[r2SCAN meta-GGA] InGaZnO4 in the amorphous phase, In atom (bonded to 6 O; 2.91 Å from the defect) at interstitial H (charge +1; as a hydroxyl; nearest metals Zn at 2.2 Å, Ga at 2.4 Å, In at 2.7 Å, Ga at 2.8 Å and In at 2.9 Å) (remark: such values missed their lab check, which had only other elements; a learned potential made the glass): quadrupole coupling C_Q of ¹¹⁵In = 152 MHz, field-gradient asymmetry η = 0.71